thermal ALD of iridium on the Ir(111) surface by sequential pulsing of (methylcyclopentadienyl)(1,5-cyclooctadiene)iridium(I) and CH₃CH(CH₃)OH, doses: 10 Pa for 2 s then 100 Pa for 10 s, with 5 s purges, cod: 1,5-cyclooctadiene by a mean-field microkinetic model on RPBE//rev-vdW-DF2 (worse than guessing on published processes) (remark: this model missed its lab check; the model has no sink for the precursor's carbon, so any that stays limits growth; no growth of Ir; that may be false, as this functional puts deposition too far uphill) => net growth per cycle of iridium at a deposition temperature of 100 °C 0.00 atoms/nm², net growth per cycle of iridium at a deposition temperature of 200 °C 0.00 atoms/nm², net growth per cycle of iridium at a deposition temperature of 300 °C 0.00 atoms/nm², net growth per cycle of iridium at a deposition temperature of 400 °C 0.00 atoms/nm²